{"compound": "FeCo3Pd2(10-10) surface", "space_group": "P-3m1, #164", "system": "4.5 Å thick film", "method": "DFT-PBEsol", "E_surf [J/m²]": 2.15}
{"compound": "Sr3As2", "space_group": "Immm", "system": "(100) surface, 13.7 Å film", "method": "r2SCAN+SOC", "remark": "doubtful: it includes the strain energy of another functional's geometry", "E_surf [J/m²]": 0.77}
{"compound": "MgScPd4Ga2(10-10) surface", "space_group": "R-3m, #166", "system": "5.1 Å thick film", "method": "DFT-r2SCAN", "E_surf [J/m²]": 1.29}
{"compound": "PtZn3(1 0 0) surface", "space_group": "I4/mmm, #139", "system": "9.3 Å thick film", "method": "DFT-r2SCAN", "E_surf [J/m²]": 1.48}
{"compound": "PrSF(1 0 0) surface", "space_group": "P4/nmm, #129", "system": "5.8 Å thick film", "method": "PET-OMat-S+D3(BJ) (machine-learned potential)", "E_surf [J/m²]": 1.09}
{"compound": "B1 indium arsenide(1 1 0) surface", "system": "8.0 Å thick film", "method": "DFT-PBEsol", "E_surf [J/m²]": 0.59, "expt.": "InAs (F-43m): surface energy 0.43 J/m² (single crystal, (110) face, indentation)"}
{"compound": "BaGaAlTe4(1 0 0) surface", "space_group": "P4/nbm, #125", "system": "16.8 Å thick film", "method": "DFT-HSE06", "E_surf [J/m²]": 0.18}
{"compound": "CoNi3(10-10) surface", "space_group": "R-3m, #166", "system": "4.2 Å thick film", "method": "PET-OMat-S (machine-learned potential)", "E_surf [J/m²]": 2.38}
{"compound": "NbPtGe", "space_group": "P21/m", "system": "(010) surface, 5.8 Å film", "method": "HSE03", "remark": "doubtful: it includes the strain energy of another functional's geometry", "E_surf [J/m²]": 2.06}
{"compound": "SrRuP(1 0 0) surface", "space_group": "P4/nmm, #129", "system": "4.0 Å thick film", "method": "DFT-PBEsol", "E_surf [J/m²]": 1.28}
{"compound": "Zr2CoSi2(0 1 0) surface", "space_group": "C2/m, #12", "system": "3.8 Å thick film", "method": "DFT-PBEsol", "E_surf [J/m²]": 2.54}
{"compound": "In2GaPSb2(1 0 0) surface", "space_group": "I-4m2, #119", "system": "6.6 Å thick film", "method": "r2SCAN+SOC", "remark": "doubtful: it includes the strain energy of another functional's geometry", "E_surf [J/m²]": 0.56}
{"compound": "Ti4Ru(11-20) surface", "space_group": "R-3m, #166", "system": "6.6 Å thick film", "method": "DFT-r2SCAN", "E_surf [J/m²]": 2.25}
{"compound": "BaZnSn", "space_group": "P63/mmc", "system": "(11-20) surface, 9.3 Å film", "method": "MACE-MPA-0 (machine-learned potential)", "E_surf [J/m²]": 0.62}
{"compound": "Hf6In2S", "space_group": "Fm-3m", "system": "(111) surface, 15.8 Å film", "method": "DFT-r2SCAN", "E_surf [J/m²]": 2.04}
{"compound": "CaCu2Zn2(1 0 0) surface", "space_group": "I4/mmm, #139", "system": "4.1 Å thick film", "method": "HSEsol", "remark": "doubtful: it includes the strain energy of another functional's geometry", "E_surf [J/m²]": 0.97}
{"compound": "IrNiCuAl(1 1 0) surface", "space_group": "F-43m, #216", "system": "4.1 Å thick film", "method": "DFT-r2SCAN", "E_surf [J/m²]": 2.12}
{"compound": "NaAg2AsO4", "space_group": "I-42m", "system": "(100) surface, 7.4 Å film", "method": "DFT (LDA)", "remark": "doubtful: it includes the strain energy of another functional's geometry", "E_surf [J/m²]": 0.79}
{"compound": "FeRhPdZn(1 1 0) surface", "space_group": "F-43m, #216", "system": "8.4 Å thick film", "method": "DFT-r2SCAN", "E_surf [J/m²]": 1.78}
{"compound": "WMo2Cr(1 1 0) surface", "space_group": "P4/mmm, #123", "system": "6.5 Å thick film", "method": "DFT-HSE06", "remark": "doubtful: it includes the strain energy of another functional's geometry", "E_surf [J/m²]": 3.53}
{"compound": "Hf2PdH2", "space_group": "I4/mmm", "system": "(101) surface, 6.1 Å film", "method": "DFT-PBEsol", "E_surf [J/m²]": 2.08}
{"compound": "Hg3STe2(0 1 0) surface", "space_group": "Imm2, #44", "system": "6.7 Å thick film", "method": "r2SCAN+rVV10", "remark": "doubtful: it includes the strain energy of another functional's geometry", "E_surf [J/m²]": 0.27}
{"compound": "Ti3TaIn2C2(11-20) surface", "space_group": "P3m1, #156", "system": "6.2 Å thick film", "method": "DFT-PBEsol", "E_surf [J/m²]": 2.49}
{"compound": "BaY4In5", "space_group": "P4/mmm", "system": "(110) surface, 8.0 Å film", "method": "DFT-PBEsol", "E_surf [J/m²]": 0.89}
{"compound": "BaRh2Zn2(1 0 0) surface", "space_group": "I4/mmm, #139", "system": "4.5 Å thick film", "method": "DFT-r2SCAN", "E_surf [J/m²]": 0.98}
{"compound": "Ti2TaAl9(1 0 0) surface", "space_group": "C2/m, #12", "system": "13.7 Å thick film", "method": "EAM (force field)", "E_surf [J/m²]": 0.87}
{"compound": "Mg2CdHgSe4(11-20) surface", "space_group": "P3m1, #156", "system": "4.3 Å thick film", "method": "MACE-MPA-0 (machine-learned potential)", "E_surf [J/m²]": 0.25}
{"compound": "NbMoN", "space_group": "P4/nmm", "system": "(100) surface, 12.3 Å film", "method": "PET-OMAD-S (machine-learned potential)", "E_surf [J/m²]": 3.07}
{"compound": "Y5InSe4", "space_group": "I4/m", "system": "(110) surface, 12.9 Å film", "method": "MS-B86bl", "remark": "doubtful: it includes the strain energy of another functional's geometry", "E_surf [J/m²]": 0.63}
{"compound": "Mg3Hf2(11-20) surface", "space_group": "R-3m, #166", "system": "6.3 Å thick film", "method": "DFT-PBEsol", "E_surf [J/m²]": 1.31}
{"compound": "B2 RhGa", "space_group": "Pm-3m", "system": "(110) surface, 6.4 Å film", "method": "GAM", "remark": "doubtful: it includes the strain energy of another functional's geometry", "E_surf [J/m²]": 1.55}
{"compound": "Y2SiS(1 0 0) surface", "space_group": "I4_1/amd, #141", "system": "11.2 Å thick film", "method": "SevenNet-0 (machine-learned potential)", "E_surf [J/m²]": 0.69}